Calculated properties

crystal	space group	system	functional	remark	result
Sc₃InS₃Se₃	R3m	-	PET-OMAD-S+D3(BJ) (machine-learned potential)	without LO-TO splitting	ω_max(Γ) 347 1/cm
ordered Zr₀.₅Ti₀.₅N	C2/m	-4.5% uniaxial deformation along [001], cell otherwise fixed	DFT (r2SCAN)	-	computed bandgap 0.0 eV
CuPdCo₄Pt₂	P2/m	-	MACE-MPA-0 (machine-learned potential)	-	formation energy 0.0 eV/atom
Cd₂ZnTe₃	I4̄m2	-	DFT-PBEsol	-	V/N 32 Å³ per atom
Li2Tl3VF9	Pmc21	-	PBE+U	-	largest on-site spin moment 0.990 Bohr magnetons
Mn₄Co₄Si₃Sn	Pm	-	DFT-PBE	-	V/N 13 Å³ per atom
Ga₃B₃N₄Sb₂	P3m1	-	PBE+rVV10L	doubtful: it includes the strain energy of another functional's geometry	formation energy 0.4 eV/atom
BaLa₂TiO₆	R32	under an applied pressure of 2 GPa	PET-MAD-S 1.6+D3(BJ) (machine-learned potential)	-	V/N 17 Å³ per atom